| formula | case | theory | remark | F 1s binding energy (referenced to the vacuum level of the adsorbate-free surface, calibrated to one measured line) [eV] |
|---|---|---|---|---|
| bare m-HfO2(-111) surface | F atom (bonded to N; one of 3 alike) of intact adsorbed NF3, coverage 0.76 per nm² | r2SCAN ΔSCF on r2SCAN+rVV10 geometries | its lab check passed, but had no case like this; at best metastable, as a reacted form is lower; less sure, as electrons probably drifted into a level that the hole pulls down | 693.78 |